Relaxed structures from a DFT study of Tl on Si's site at the perfect 60° dislocation in Si (Fd-3m)

They can include metastable forms and reference structures, such as a clean host or a free molecule. Learned potentials proposed many of the starting structures, and made any amorphous part.

The defect in the dipole's cell (Si575Tl, charge -1), relaxed in r2SCAN:
576
Lattice="18.2425 -18.9558 -1.0481 21.6862 18.9558 0.6063 0 0 15.3992" pbc="T T T"
Si 23.795 -0.406 -0.159
Si 25.934 0.426 -0.161
Si 17.621 -2.762 -0.061
Si 19.828 -16.2 0.006
Si 22.112 -15.402 0.02
Si 15.473 -3.599 0.006
Si 22.096 -3.564 -0.031
Si 24.301 -2.745 -0.011
Si 15.488 -15.432 0.063
Si 15.642 -13.081 0.131
Si 22.276 -13.035 0.069
Si 17.846 -12.251 0.087
Si 24.548 -12.271 0.111
Si 17.889 -9.892 0.105
Si 24.592 -9.877 0.108
Si 20.099 -9.088 0.081
Si 13.496 -6.838 0.143
Si 20.043 -6.725 0.051
Si 26.834 -6.65 0.123
Si 15.637 -5.952 0.086
Si 22.252 -5.93 0.05
Si 29.073 -3.284 0.138
Si 11.297 -3.183 0.14
Si 13.538 -9.156 0.171
Si 26.847 -9.073 0.168
Si 29.084 -5.742 0.186
Si 11.338 -9.89 0.338
Si 10.892 -0.934 0.328
Si 31.535 -2.616 0.354
Si 9.125 -6.147 0.477
Si 38.806 -0.424 0.51
Si 32.296 -0.33 0.52
Si 34.553 0.395 0.542
Si 6.912 -6.793 0.598
Si 9.142 -3.861 0.584
Si 34.956 2.739 0.721
Si 4.991 -2.748 0.752
Si 30.804 3.812 0.892
Si 33.024 6.759 0.874
Si 5.439 -0.413 0.965
Si 7.712 0.31 1.035
Si 1.154 0.413 0.97
Si 30.811 6.102 0.993
Si 8.402 2.62 1.131
Si 28.597 9.857 1.132
Si 29.101 0.814 1.291
Si 28.665 3.065 1.291
Si 10.841 3.292 1.34
Si 10.841 5.746 1.295
Si 26.449 6.795 1.307
Si 13.084 9.067 1.314
Si 26.401 9.116 1.293
Si 24.301 13.066 1.343
Si 17.675 5.913 1.43
Si 24.301 5.925 1.384
Si 13.092 6.64 1.358
Si 19.887 6.709 1.426
Si 19.835 9.072 1.397
Si 15.341 9.867 1.373
Si 22.048 9.875 1.37
Si 22.095 12.235 1.391
Si 15.386 12.262 1.372
Si 17.662 13.024 1.41
Si 24.458 15.417 1.414
Si 15.619 2.726 1.493
Si 22.312 2.745 1.533
Si 17.827 3.548 1.512
Si 24.469 3.571 1.457
Si 17.831 15.393 1.46
Si 20.119 16.19 1.472
Si 13.97 -0.458 1.674
Si 20.516 -0.416 1.734
Si 16.107 0.388 1.663
Si 22.685 0.4 1.746
Si 27.181 -0.299 1.8
Si 18.765 -15.399 1.944
Si 18.748 -3.57 1.882
Si 25.533 -3.502 1.947
Si 14.372 -2.809 1.925
Si 20.93 -2.763 1.871
Si 16.531 -16.236 1.968
Si 18.933 -13.039 2.001
Si 21.171 -12.239 1.996
Si 21.219 -9.872 2.006
Si 16.793 -9.1 2.035
Si 23.455 -9.082 2.023
Si 16.733 -6.747 2.012
Si 23.414 -6.703 1.987
Si 18.916 -5.931 1.968
Si 25.646 -5.885 2.025
Si 12.362 -3.911 2.045
Si 27.769 -2.611 2.013
Si 14.58 -12.264 2.065
Si 14.611 -9.928 2.093
Si 27.973 -9.919 2.111
Si 30.223 -6.61 2.134
Si 12.432 -6.194 2.12
Si 32.516 -5.874 2.246
Si 10.234 -9.169 2.3
Si 32.638 -3.487 2.283
Si 34.992 -2.757 2.349
Si 31.201 0.693 2.342
Si 10.227 -6.868 2.363
Si 5.863 -5.968 2.545
Si 8.123 -2.954 2.543
Si 35.544 -0.432 2.456
Si 37.801 0.38 2.464
Si 5.938 -3.641 2.644
Si 33.968 3.613 2.67
Si 10.845 -0.902 2.772
Si 31.769 2.929 2.767
Si 34.061 5.942 2.772
Si 2.196 -0.397 2.895
Si 4.483 0.404 2.934
Si 8.568 -0.672 2.955
Si 4.957 2.742 2.992
Si 29.716 6.816 2.963
Si 29.696 9.119 3.028
Si 7.302 3.465 3.058
Si 7.421 5.857 3.092
Si 27.55 6.029 3.219
Si 9.709 6.601 3.197
Si 11.96 9.91 3.22
Si 25.312 9.926 3.211
Si 12.147 2.626 3.32
Si 27.66 3.702 3.308
Si 14.283 5.88 3.304
Si 16.518 6.695 3.341
Si 23.193 6.722 3.306
Si 16.479 9.075 3.307
Si 23.138 9.077 3.286
Si 18.719 9.861 3.321
Si 18.77 12.23 3.332
Si 25.344 12.254 3.251
Si 21.012 13.029 3.326
Si 25.563 2.791 3.406
Si 14.392 3.497 3.381
Si 21.174 3.557 3.437
Si 21.007 5.916 3.356
Si 21.19 15.39 3.386
Si 23.433 16.222 3.366
Si 12.683 0.306 3.501
Si 18.99 2.749 3.458
Si 17.208 -0.424 3.633
Si 19.368 0.4 3.628
Si 23.897 -0.393 3.694
Si 26.06 0.476 3.698
Si 22.101 -3.555 3.817
Si 17.628 -2.767 3.796
Si 24.314 -2.74 3.84
Si 19.83 -16.197 3.859
Si 15.478 -15.433 3.903
Si 22.111 -15.394 3.87
Si 22.276 -13.028 3.919
Si 17.844 -12.253 3.934
Si 20.1 -9.086 3.929
Si 20.046 -6.721 3.897
Si 15.636 -5.959 3.941
Si 22.258 -5.923 3.898
Si 15.483 -3.604 3.852
Si 11.219 -3.002 3.853
Si 15.635 -13.079 3.97
Si 24.548 -12.265 3.958
Si 17.888 -9.892 3.953
Si 24.593 -9.872 3.956
Si 26.848 -9.071 4.016
Si 13.509 -6.876 4.047
Si 26.837 -6.646 3.972
Si 29.089 -5.757 4.035
Si 29.078 -3.308 3.986
Si 13.541 -9.186 4.051
Si 11.336 -9.909 4.193
Si 31.514 -2.639 4.2
Si 9.134 -6.1 4.314
Si 32.108 -0.311 4.252
Si 34.439 0.405 4.34
Si 6.921 -6.761 4.439
Si 9.134 -3.801 4.408
Si 38.828 -0.433 4.374
Si 5.017 -2.75 4.617
Si 34.938 2.735 4.561
Si 33.014 6.738 4.732
Si 1.15 0.417 4.82
Si 30.807 3.78 4.764
Si 5.544 -0.425 4.854
Si 30.799 6.078 4.855
Si 7.885 0.289 4.972
Si 8.437 2.626 4.992
Si 28.599 9.886 4.975
Si 10.848 5.751 5.15
Si 26.428 6.85 5.108
Si 26.393 9.162 5.114
Si 10.857 3.3 5.199
Si 24.296 5.941 5.229
Si 13.097 6.641 5.21
Si 13.087 9.067 5.165
Si 19.834 9.073 5.246
Si 15.343 9.864 5.225
Si 22.048 9.876 5.218
Si 22.096 12.237 5.241
Si 15.39 12.257 5.225
Si 24.306 13.066 5.198
Si 15.606 2.727 5.339
Si 28.716 2.968 5.279
Si 24.448 3.587 5.314
Si 17.67 5.911 5.28
Si 19.883 6.708 5.276
Si 17.665 13.017 5.262
Si 17.837 15.382 5.314
Si 24.474 15.419 5.274
Si 20.121 16.184 5.323
Si 22.298 2.755 5.376
Si 17.821 3.543 5.36
Si 13.832 -0.504 5.496
Si 15.995 0.377 5.497
Si 20.534 -0.414 5.562
Si 22.694 0.41 5.556
Si 18.754 -3.572 5.734
Si 20.935 -2.761 5.72
Si 27.242 -0.315 5.682
Si 16.519 -16.233 5.812
Si 18.759 -15.402 5.794
Si 21.169 -12.24 5.847
Si 23.414 -6.703 5.837
Si 18.925 -5.931 5.818
Si 12.288 -3.741 5.807
Si 25.535 -3.504 5.798
Si 14.373 -2.812 5.763
Si 18.93 -13.042 5.851
Si 14.595 -12.278 5.92
Si 21.217 -9.872 5.856
Si 16.799 -9.097 5.886
Si 23.455 -9.083 5.873
Si 16.743 -6.743 5.862
Si 12.383 -6.066 5.936
Si 25.648 -5.887 5.877
Si 27.784 -2.634 5.863
Si 14.628 -9.952 5.953
Si 27.975 -9.913 5.961
Si 30.227 -6.608 5.988
Si 10.237 -9.148 6.14
Si 32.518 -5.869 6.095
Si 32.642 -3.479 6.133
Si 10.218 -6.845 6.202
Si 34.991 -2.755 6.193
Si 31.38 0.654 6.247
Si 35.484 -0.42 6.26
Si 37.77 0.383 6.292
Si 5.881 -5.96 6.401
Si 8.185 -2.951 6.417
Si 29.095 0.882 6.405
Si 5.982 -3.63 6.509
Si 34.005 3.621 6.53
Si 31.816 2.94 6.633
Si 34.074 5.948 6.626
Si 2.188 -0.399 6.726
Si 4.452 0.415 6.744
Si 4.959 2.747 6.834
Si 29.707 6.846 6.805
Si 8.771 -0.728 6.913
Si 7.304 3.481 6.899
Si 7.421 5.868 6.937
Si 29.698 9.146 6.869
Si 27.5 6.171 7.036
Si 9.71 6.609 7.046
Si 27.577 3.886 7.087
Si 23.139 9.085 7.137
Si 11.963 9.912 7.072
Si 25.32 9.922 7.065
Si 25.357 12.255 7.103
Si 12.151 2.595 7.18
Si 25.558 2.798 7.242
Si 14.39 3.487 7.236
Si 14.281 5.873 7.157
Si 21.009 5.918 7.205
Si 16.515 6.69 7.194
Si 23.194 6.732 7.157
Si 16.478 9.07 7.159
Si 18.718 9.857 7.172
Si 18.77 12.224 7.184
Si 21.01 13.023 7.177
Si 21.186 15.383 7.236
Si 23.424 16.221 7.211
Si 18.987 2.75 7.305
Si 21.17 3.558 7.288
Si 17.201 -0.42 7.443
Si 12.748 0.28 7.426
Si 19.372 0.4 7.449
Si 23.814 -0.398 7.517
Si 25.956 0.448 7.506
Si 17.618 -2.761 7.638
Si 19.835 -16.2 7.706
Si 22.117 -15.401 7.719
Si 20.046 -6.722 7.749
Si 22.257 -5.923 7.749
Si 15.471 -3.598 7.705
Si 22.1 -3.557 7.666
Si 24.308 -2.735 7.687
Si 15.49 -15.433 7.763
Si 15.64 -13.082 7.831
Si 22.279 -13.032 7.769
Si 17.845 -12.25 7.785
Si 24.551 -12.268 7.81
Si 17.89 -9.891 7.804
Si 24.595 -9.873 7.808
Si 20.1 -9.085 7.78
Si 13.496 -6.835 7.842
Si 26.841 -6.643 7.824
Si 15.636 -5.951 7.784
Si 29.093 -3.296 7.845
Si 11.297 -3.18 7.84
Si 13.538 -9.152 7.87
Si 26.85 -9.07 7.868
Si 29.094 -5.75 7.889
Si 11.339 -9.882 8.037
Si 10.891 -0.932 8.031
Si 31.541 -2.625 8.058
Si 9.126 -6.142 8.177
Si 38.825 -0.429 8.207
Si 32.233 -0.315 8.173
Si 34.516 0.399 8.221
Si 6.911 -6.786 8.298
Si 9.142 -3.857 8.283
Si 34.956 2.735 8.424
Si 4.992 -2.749 8.453
Si 30.799 3.844 8.589
Si 33.025 6.768 8.574
Si 5.441 -0.414 8.667
Si 7.714 0.309 8.736
Si 1.168 0.411 8.667
Si 30.809 6.129 8.693
Si 8.403 2.619 8.831
Si 28.595 9.865 8.833
Si 29.048 0.921 8.864
Si 28.634 3.175 8.997
Si 10.842 3.292 9.04
Si 10.842 5.746 8.995
Si 26.422 6.846 8.996
Si 13.086 9.065 9.016
Si 26.387 9.155 8.983
Si 24.303 13.063 9.045
Si 17.675 5.915 9.13
Si 24.29 5.939 9.081
Si 13.093 6.638 9.059
Si 19.887 6.71 9.126
Si 19.836 9.073 9.097
Si 15.342 9.865 9.075
Si 22.048 9.876 9.071
Si 22.095 12.235 9.092
Si 15.388 12.259 9.077
Si 17.665 13.019 9.112
Si 24.459 15.415 9.116
Si 15.619 2.728 9.193
Si 22.296 2.752 9.227
Si 17.827 3.549 9.211
Si 24.447 3.585 9.16
Si 17.836 15.387 9.163
Si 20.123 16.186 9.173
Si 13.97 -0.457 9.375
Si 20.51 -0.415 9.416
Si 16.106 0.39 9.364
Si 22.677 0.406 9.416
Si 27.177 -0.284 9.454
Si 18.768 -15.399 9.641
Si 18.748 -3.569 9.578
Si 25.538 -3.492 9.646
Si 14.372 -2.807 9.625
Si 20.929 -2.761 9.567
Si 16.535 -16.237 9.664
Si 18.935 -13.038 9.698
Si 21.172 -12.237 9.694
Si 21.22 -9.869 9.704
Si 16.794 -9.098 9.734
Si 23.457 -9.079 9.722
Si 16.734 -6.745 9.71
Si 23.417 -6.698 9.685
Si 18.916 -5.93 9.666
Si 25.651 -5.879 9.725
Si 12.362 -3.909 9.744
Si 27.779 -2.598 9.704
Si 14.579 -12.262 9.763
Si 14.611 -9.926 9.792
Si 27.973 -9.918 9.811
Si 30.224 -6.61 9.841
Si 12.434 -6.19 9.82
Si 32.516 -5.871 9.949
Si 10.236 -9.161 10
Si 32.637 -3.482 9.994
Si 34.994 -2.756 10.046
Si 31.173 0.718 9.996
Si 10.228 -6.862 10.062
Si 35.548 -0.432 10.12
Si 37.805 0.378 10.144
Si 5.864 -5.969 10.248
Si 8.123 -2.954 10.245
Si 5.938 -3.642 10.346
Si 33.964 3.617 10.364
Si 10.845 -0.901 10.476
Si 31.759 2.947 10.46
Si 34.06 5.946 10.469
Si 2.199 -0.4 10.597
Si 4.485 0.404 10.635
Si 8.568 -0.672 10.657
Si 4.958 2.741 10.693
Si 29.717 6.828 10.669
Si 29.699 9.129 10.729
Si 7.303 3.465 10.758
Si 7.422 5.857 10.792
Si 27.528 6.097 10.896
Si 9.709 6.601 10.896
Si 11.96 9.91 10.922
Si 25.311 9.926 10.922
Si 12.148 2.625 11.021
Si 27.618 3.795 10.991
Si 14.284 5.88 11.005
Si 16.519 6.694 11.043
Si 23.192 6.726 11.012
Si 16.48 9.074 11.009
Si 23.136 9.079 10.989
Si 18.72 9.86 11.023
Si 18.771 12.228 11.035
Si 25.344 12.253 10.957
Si 21.013 13.027 11.028
Si 25.553 2.811 11.098
Si 14.394 3.496 11.083
Si 21.172 3.558 11.141
Si 21.007 5.916 11.058
Si 21.192 15.388 11.088
Si 23.435 16.218 11.068
Si 12.685 0.305 11.203
Si 18.989 2.75 11.158
Si 17.216 -0.422 11.331
Si 19.378 0.402 11.323
Si 26.022 0.486 11.345
Si 23.871 -0.391 11.355
Si 22.098 -3.556 11.513
Si 17.631 -2.765 11.495
Si 24.31 -2.739 11.537
Si 19.829 -16.198 11.557
Si 15.48 -15.427 11.595
Si 22.109 -15.395 11.568
Si 22.274 -13.03 11.618
Si 17.846 -12.25 11.631
Si 20.1 -9.086 11.628
Si 20.045 -6.721 11.595
Si 15.639 -5.955 11.64
Si 22.255 -5.925 11.596
Si 15.485 -3.6 11.55
Si 11.219 -3.002 11.555
Si 15.639 -13.074 11.667
Si 24.546 -12.266 11.657
Si 17.89 -9.89 11.651
Si 24.591 -9.875 11.656
Si 26.846 -9.073 11.715
Si 13.513 -6.871 11.746
Si 26.832 -6.65 11.673
Si 29.081 -5.749 11.736
Si 29.068 -3.296 11.69
Si 13.546 -9.18 11.75
Si 11.341 -9.901 11.891
Si 31.506 -2.616 11.903
Si 32.136 -0.293 11.917
Si 9.134 -6.101 12.016
Si 34.459 0.414 11.998
Si 6.921 -6.765 12.142
Si 9.134 -3.802 12.109
Si 38.818 -0.432 12.066
Si 5.016 -2.75 12.319
Si 34.943 2.743 12.252
Si 33.021 6.75 12.429
Si 1.143 0.418 12.515
Si 30.786 3.782 12.453
Si 5.541 -0.425 12.557
Si 30.814 6.075 12.55
Si 7.883 0.288 12.674
Si 8.436 2.626 12.692
Si 28.601 9.882 12.681
Si 10.847 5.751 12.85
Si 26.435 6.839 12.831
Si 26.397 9.152 12.826
Si 28.684 2.977 12.854
Si 10.857 3.3 12.899
Si 24.299 5.939 12.932
Si 13.097 6.641 12.91
Si 13.086 9.067 12.867
Si 19.836 9.071 12.949
Si 15.343 9.866 12.926
Si 22.049 9.875 12.923
Si 22.097 12.236 12.944
Si 15.388 12.259 12.928
Si 24.308 13.061 12.906
Si 15.609 2.726 13.041
Si 24.45 3.584 13.021
Si 17.672 5.909 12.982
Si 19.886 6.706 12.98
Si 17.664 13.019 12.962
Si 17.835 15.386 13.014
Si 24.474 15.416 12.978
Si 20.119 16.185 13.021
Si 22.301 2.752 13.078
Si 17.824 3.541 13.063
Si 13.838 -0.504 13.197
Si 16.003 0.377 13.197
Si 20.544 -0.412 13.26
Si 26.988 -0.429 13.333
Si 22.708 0.408 13.254
Si 18.757 -3.57 13.433
Si 20.939 -2.76 13.42
Si 16.512 -16.234 13.508
Si 18.753 -15.406 13.491
Si 18.924 -13.047 13.549
Si 21.162 -12.249 13.546
Si 23.393 -6.729 13.536
Si 18.928 -5.928 13.518
Si 12.29 -3.744 13.508
Si 25.498 -3.557 13.497
Si 14.374 -2.813 13.463
Si 14.609 -12.265 13.618
Si 21.208 -9.884 13.555
Si 16.805 -9.091 13.585
Si 23.442 -9.102 13.572
Si 16.746 -6.738 13.561
Si 12.384 -6.069 13.636
Si 25.62 -5.927 13.578
Si 27.719 -2.68 13.551
Si 14.636 -9.943 13.652
Si 27.973 -9.913 13.66
Si 30.221 -6.602 13.687
Si 10.237 -9.154 13.841
Si 32.511 -5.86 13.792
Si 32.636 -3.467 13.83
Si 10.218 -6.851 13.902
Si 34.984 -2.748 13.889
Si 35.473 -0.414 13.948
Tl 29.179 0.574 13.938
Si 37.759 0.384 13.984
Si 31.644 0.683 13.966
Si 5.881 -5.963 14.103
Si 8.185 -2.953 14.117
Si 5.982 -3.632 14.21
Si 34.024 3.65 14.222
Si 31.842 2.975 14.316
Si 34.092 5.968 14.322
Si 2.176 -0.396 14.426
Si 4.444 0.416 14.444
Si 4.956 2.747 14.534
Si 29.712 6.825 14.504
Si 8.77 -0.729 14.614
Si 7.301 3.48 14.598
Si 7.42 5.867 14.637
Si 29.7 9.128 14.571
Si 27.52 6.101 14.743
Si 9.708 6.609 14.745
Si 27.625 3.803 14.76
Si 23.142 9.08 14.84
Si 11.959 9.916 14.77
Si 25.327 9.906 14.779
Si 25.361 12.243 14.81
Si 12.151 2.594 14.879
Si 25.575 2.777 14.936
Si 14.39 3.486 14.936
Si 14.281 5.872 14.857
Si 21.015 5.913 14.908
Si 16.515 6.689 14.893
Si 23.201 6.726 14.862
Si 16.478 9.07 14.858
Si 18.717 9.858 14.872
Si 18.768 12.226 14.884
Si 21.008 13.025 14.877
Si 21.183 15.386 14.935
Si 23.42 16.223 14.91
Si 18.993 2.748 15.008
Si 21.179 3.552 14.994
Si 17.212 -0.419 15.145
Si 12.749 0.279 15.125
Si 19.387 0.399 15.154
